Simulation summary

We ran r2SCAN on Ni2LaCaAs2 in P-3m1 and found that its mean Bader basin volume (Ca) is 13.6 Å³, its mean Bader basin volume (La) is 21.3 Å³, its mean Bader basin volume (Ni) is 16.9 Å³ and its mean Bader basin volume (As) is 25.4 Å³.
We ran r2SCAN on AlB2-type CrB2 and found that its mean Bader basin volume (Cr) is 8.3 Å³ and its mean Bader basin volume (B) is 7.6 Å³.
We ran r2SCAN on Re3Nd2B6 in C2/c and found that its mean Bader basin volume (Nd) is 16.9 Å³, its mean Bader basin volume (Re) is 16.1 Å³ and its mean Bader basin volume (B) is 9.1 Å³.
We ran r2SCAN on Ti3VRh2 in Cmmm and found that its mean Bader basin volume (Ti) is 10.4 Å³, its mean Bader basin volume (V) is 14.9 Å³ and its mean Bader basin volume (Rh) is 21.0 Å³.
We ran r2SCAN on AlRuMnMo in F-43m and found that its mean Bader basin volume (Mo) is 15.3 Å³, its mean Bader basin volume (Mn) is 12.4 Å³, its mean Bader basin volume (Ru) is 21.2 Å³ and its mean Bader basin volume (Al) is 7.5 Å³.
When TiCs3OF5 in I4mm is calculated with r2SCAN, the mean Bader basin volume (Cs) is 35.5 Å³, the mean Bader basin volume (Ti) is 6.8 Å³, the mean Bader basin volume (O) is 18.5 Å³ and the mean Bader basin volume (F) is 16.2 Å³.
We ran r²SCAN+rVV10 on Ag4Te3 in Fd-3m and found that its mean Bader basin volume (Ag) is 24.1 Å³ and its mean Bader basin volume (Te) is 33.3 Å³.
We ran r2SCAN on K3Na2NpO6 in C2/m and found that its mean Bader basin volume (K) is 18.5 Å³, its mean Bader basin volume (Na) is 8.5 Å³, its mean Bader basin volume (Np) is 13.3 Å³ and its mean Bader basin volume (O) is 16.6 Å³.
We ran r2SCAN on Rh4La3Si4 in I-43m and found that its mean Bader basin volume (La) is 21.9 Å³, its mean Bader basin volume (Rh) is 20.6 Å³ and its mean Bader basin volume (Si) is 16.9 Å³.
We ran r2SCAN on Ca3Zn6Ga5 in Pmmn and found that its mean Bader basin volume (Ca) is 13.7 Å³, its mean Bader basin volume (Zn) is 18.2 Å³ and its mean Bader basin volume (Ga) is 21.5 Å³.
We ran r2SCAN on Ga5Pd2Ca in Immm and found that its mean Bader basin volume (Ca) is 14.6 Å³, its mean Bader basin volume (Pd) is 21.7 Å³ and its mean Bader basin volume (Ga) is 17.2 Å³.
When Li6CrF12 in R-3 is calculated with r2SCAN, the mean Bader basin volume (Li) is 3.0 Å³, the mean Bader basin volume (Cr) is 5.5 Å³ and the mean Bader basin volume (F) is 13.8 Å³.